SnGe11 (P31m), neutral Ge vacancy (site 5 of 5), 36-atom cell by DFT-r2SCAN -> average outward movement of the atoms coordinating the defect site -0.181 Å, maximum atomic displacement in the host lattice 0.265 Å
V₂NiAu (P4/mmm), neutral vanadium on the Ni site, 32-atom cell by DFT-r2SCAN -> average outward movement of the atoms coordinating the defect site 0.039 Å, maximum atomic displacement in the host lattice 0.040 Å
Ta3Nb13 (Amm2), neutral Nb vacancy (site 2 of 7), 32-atom cell by DFT-r2SCAN -> average outward movement of the atoms coordinating the defect site -0.138 Å, maximum atomic displacement in the host lattice 0.148 Å
BaFeSi₃ (I4mm), neutral Si vacancy defect (5-fold site), 25-atom cell by DFT-r2SCAN -> average outward movement of the atoms coordinating the defect site 0.388 Å, maximum atomic displacement in the host lattice 0.388 Å
Ba₃Ir₄In₄ (I4̄2m), neutral Ba vacancy defect, 33-atom cell by DFT-r2SCAN -> average outward movement of the atoms coordinating the defect site -0.181 Å, maximum atomic displacement in the host lattice 0.403 Å
CsMnBr3 (P63/mmc), neutral Cs vacancy, 30-atom cell by DFT-r2SCAN (remark: not the ground state) -> average outward movement of the atoms coordinating the defect site 0.043 Å, maximum atomic displacement in the host lattice 0.058 Å
Ni₄Zn₃Ga (Pmma), neutral Ni vacancy defect (site 2 of 2), 32-atom cell by DFT-r2SCAN -> average outward movement of the atoms coordinating the defect site -0.033 Å, maximum atomic displacement in the host lattice 0.232 Å
In₅AlAs₅Sb (P3m1), neutral As vacancy defect (site 1 of 5), 36-atom cell by DFT-r2SCAN -> average outward movement of the atoms coordinating the defect site -0.373 Å, maximum atomic displacement in the host lattice 0.404 Å
MnCr₂GeSe₆ (R3), neutral Cr vacancy defect (site 2 of 2), 30-atom cell by DFT-r2SCAN -> average outward movement of the atoms coordinating the defect site 0.064 Å, maximum atomic displacement in the host lattice 0.502 Å
SrCaCr₂O₈ (I4̄m2), neutral Cr vacancy defect (site 1 of 2), 36-atom cell by DFT-HSE06 -> average outward movement of the atoms coordinating the defect site -0.367 Å, maximum atomic displacement in the host lattice 0.380 Å
MgCdZnSe3 (Cm), neutral Se vacancy (next to 1 Cd, 1 Mg and 2 Zn), 36-atom cell by DFT-r2SCAN -> average outward movement of the atoms coordinating the defect site -0.197 Å, maximum atomic displacement in the host lattice 0.967 Å
Cu₂PtC₆N₈H₆ (P3̄m1), neutral C on the Cu site, 69-atom cell by r2SCAN+D3(BJ) -> average outward movement of the atoms coordinating the defect site 0.079 Å, maximum atomic displacement in the host lattice 0.222 Å
EuMn₂As₂ (P3̄m1), neutral Eu vacancy defect, 30-atom cell by DFT-PBEsol -> average outward movement of the atoms coordinating the defect site -0.017 Å, maximum atomic displacement in the host lattice 0.029 Å
Sr2AuAg3Al4 (P-4m2), neutral Al-on-Ag antisite (5-fold site), 30-atom cell by DFT-r2SCAN -> average outward movement of the atoms coordinating the defect site -0.010 Å, maximum atomic displacement in the host lattice 0.144 Å
VIr6Rh (P4/mmm), neutral V-on-Ir antisite (next to 8 Ir, 2 Rh and 2 V), 32-atom cell by DFT-r2SCAN -> average outward movement of the atoms coordinating the defect site -0.020 Å, maximum atomic displacement in the host lattice 0.062 Å
MgTa2S4 (Imm2), neutral S-on-Mg antisite, 35-atom cell by DFT-r2SCAN -> average outward movement of the atoms coordinating the defect site 0.095 Å, maximum atomic displacement in the host lattice 1.397 Å
Sr₃Ta₂TiO₉ (P3̄m1), neutral Ta vacancy defect, 30-atom cell by DFT-r2SCAN -> average outward movement of the atoms coordinating the defect site 0.131 Å, maximum atomic displacement in the host lattice 0.372 Å
ScSeS (P1̄), neutral Sc vacancy defect, 36-atom cell by DFT-r2SCAN -> average outward movement of the atoms coordinating the defect site 0.020 Å, maximum atomic displacement in the host lattice 0.318 Å
BaFe₂C₂ (I4/mmm), neutral Ba vacancy defect, 25-atom cell by DFT-PBEsol -> average outward movement of the atoms coordinating the defect site -0.034 Å, maximum atomic displacement in the host lattice 0.313 Å
TiNi₇ (Fm3̄m), neutral Ti on the Ni site (next to 12 Ni), 32-atom cell by DFT-r2SCAN -> average outward movement of the atoms coordinating the defect site 0.024 Å, maximum atomic displacement in the host lattice 0.024 Å
Sn2Ge2Si3 (P1), neutral Si vacancy (site 6 of 6), 28-atom cell by DFT-PBEsol -> average outward movement of the atoms coordinating the defect site -0.443 Å, maximum atomic displacement in the host lattice 0.616 Å
Mg₂IrCu₃ (R3̄m), neutral Ir on the Mg site, 24-atom cell by DFT-r2SCAN -> average outward movement of the atoms coordinating the defect site -0.022 Å, maximum atomic displacement in the host lattice 0.166 Å
Si4GeSn3 (Amm2), neutral Ge vacancy, 32-atom cell by DFT-PBEsol -> average outward movement of the atoms coordinating the defect site -0.163 Å, maximum atomic displacement in the host lattice 0.485 Å
Ga5Al3As4Sb4 (Cm), neutral As-on-Sb antisite (site 3 of 4), 32-atom cell by DFT-r2SCAN -> average outward movement of the atoms coordinating the defect site -0.125 Å, maximum atomic displacement in the host lattice 0.146 Å